Computed values

| compound | system | theory | remark | zero-point correction to the adsorption energy before reaction [eV] |
|---|---|---|---|---|
| OH-terminated amorphous InGaZnO4 (6.9 OH nm⁻²) | reaction O-H* + SiHCl3 → O-SiHCl2* + HCl (first ligand exchange), 1.16 nm² cell | r²SCAN+rVV10 | includes a rearrangement of the surface; one patch of a glass that a learned potential made; other bonds change too | 0.03 |